Computed values

compound  symmetry  system  measured  functional  remark  ω_max(Γ) [cm⁻¹]
Sb2Ga2S5Se  C2  -  -  DFT-PBEsol  without LO-TO splitting  367
Zr3PtNiZnAl3  P-6  -  -  DFT-PBEsol  without LO-TO splitting  356
MgHgZn2Te4  Amm2  -  -  PET-MAD-S 1.6 (machine-learned potential)  without LO-TO splitting  275
Sr2Sc2O5  C2/m  -  -  MACE-MPA-0 (machine-learned potential)  without LO-TO splitting  573
beta-BeO  -  (001) plane strained biaxially by -0.5%  unstrained BeO (bromellite, P63mc): highest zone-centre phonon 1097 cm⁻¹ (Raman)  DFT-PBEsol  without LO-TO splitting  969
Ag7Al  Fmmm  -  -  GFN1-xTB (tight binding)  without LO-TO splitting  170
Tl4Fe5Mn  P4/mmm  -  -  PET-OMat-S (machine-learned potential)  doubtful: it relaxed to a cell whose proportions differ from the given one's by over 8%; without LO-TO splitting  258
W3NP  I4/mcm  -  -  MACE-MPA-0 (machine-learned potential)  without LO-TO splitting  564
HgMn2S2Te  Imm2  -  -  MACE-MPA-0 (machine-learned potential)  not the ground state; without LO-TO splitting  251
MoV2TaO6  R3  -  -  PET-OMat-S (machine-learned potential)  doubtful: it relaxed to a cell whose proportions differ from the given one's by over 8%; without LO-TO splitting  667
SnMgSSe  -  sheet  -  DFT-PBEsol  without LO-TO splitting  446
Sc2LaO4  Cmcm  -  -  DFT-PBEsol  without LO-TO splitting  513